crystal, space group, system, experiment, theory, remark, result
rock-salt NaBr, Fm-3m, +3% uniaxial strain along [001], "unstrained NaBr (rock-salt, Fm-3m): band gap 7.5 eV (approximate)", PBE0@PBE, -, calculated smallest valence-to-conduction band gap at the same k-point 5.889 eV
NiFe₂, Fm-3m, -, -, PBE, -, atomic volume 14 Å^3/atom
CsRbO, F-43m, -1% biaxial strain in the (001) plane, -, PBE, -, "energy difference ΔE with respect to the unstrained lattice 1.121 meV atom⁻¹; average in-plane normal stress (+ tensile, − compressive) -0.621 GPa"
CdBeSSe, Cm, -, -, PBE, -, hole effective mass mh* harmonically averaged over directions 0.502 m0
KScTi₂O₆, Amm2, -, -, PBEsol, doubtful, electron effective mass 2.19 m0
VSn₂S₅Se, P3m1, -0.8% uniaxial strain along [1-100], -, rev-vdW-DF2, -, average transverse strain 0.226 %
ordered InSe₀.₅S₀.₅, P-1, -, -, r2SCAN+D3(BJ), doubtful: it includes the strain energy of another functional's geometry, ΔHf -0.7 eV per atom
ordered Sn₀.₅Ge₀.₅Si₂N₄, Pm, +1% biaxial strain in the (001) plane, -, HSE06@PBE, -, calculated smallest valence-to-conduction band gap at the same k-point 4.171 eV
HfMoTi₂O₈, Cmmm, -, -, SevenNet-l3i5 (machine-learned potential), -, frequency of the lowest Γ-point optical mode (negative values denote imaginary frequencies) -184.0 cm^-1
RuRhNi, I4mm, -, -, PBEsol, -, calculated VBM–CBM gap 0.0 eV
SnSi₅, P3m1, -0.5% biaxial strain in the (0001) plane, -, LDA, -, atomic volume 22 Å^3/atom
ordered Ge₀.₅Si₀.₅O₂, Cmmm, "+1% biaxial strain in the (100) plane, other dimensions held", -, HSE06@PBE, -, calculated VBM–CBM gap 4.3 eV